{"compound": "NbMoB4", "space_group": "P6/mmm", "method": "DFT-PBEsol", "lowest optical phonon at the zone centre (negative if imaginary) [cm⁻¹]": 105.3}
{"compound": "MoNbSe4", "space_group": "Pmmn, orthorhombic", "system": "free-standing 2D crystal, 1 ML", "method": "PBE+D3(BJ)", "density of states within about 0.2 eV of the Fermi level [states/eV per atom]": 0.682}
{"compound": "GaAlAs2", "space_group": "P3m1", "method": "DFT-PBE", "volume [Å³ per atom]": 23.8}
{"compound": "InN2Y", "space_group": "Imm2, orthorhombic", "method": "r2SCAN+D3(BJ)-ATM", "calculated widest gap near the Fermi level [eV]": 0.400, "calculated gap between filled and empty levels [eV]": 0.400}
{"compound": "CCsNS", "space_group": "Pnma, orthorhombic", "method": "PBE0@PBE", "calculated smallest direct gap [eV]": 6.280}
{"compound": "Si2Zr", "space_group": "Cmcm, orthorhombic", "system": "(110) slab, d_slab = 3.6 Å", "method": "DFT (LDA)", "work function [eV]": 3.38, "experiment": "Si2Zr (Cmcm): work function 3.95 eV"}
{"compound": "paraelectric ISSb", "system": "Sb-site Ge (Ge_Sb), substitution level 1/8", "method": "r2SCAN+rVV10", "remark": "doubtful: it includes the strain energy of another functional's geometry", "substitution energy [eV]": 0.91}
{"compound": "2H β-GaSe", "system": "free-standing 2D crystal, 2-layer", "method": "r2SCAN+D3(BJ)", "hole mass (harmonic mean over directions) [m_e]": 2.673}